Within rev-vdW-DF2, the band of the torsion of OH bonded to Si (one mode per cell) at the reacting site before the step Hf-O-H* + SiCl4 → Hf-O-SiCl3* + HCl (earlier: HfCl4 binds at O-H and loses Cl as HCl, then H2O replaces the grafted group's Cl with OH, releasing HCl (three times)) on (101)-oriented alpha-cristobalite SiO2 with 4.9 Q3 Si-OH surface sites per nm² (simulation cell of 1.6 nm²) (remark: such values missed their lab check in r2SCAN+rVV10) is found to have a harmonic normal-mode frequency of 798 cm-1.